Simulation summary

| Formula | Method | Remark | Total spin magnetisation (q = -1) [μ_B] | d$_{NN}$(H–Mo), q = -1 [angstrom] | Bader charge on H (q = -1) [e] |
|---|---|---|---|---|---|
| H-for-Se substitution in a freestanding 2H-phase MoSe$_{2}$ monolayer | HSE06 | such sites, shapes and spins missed their lab check | 2 | 2.04 | -0.40 |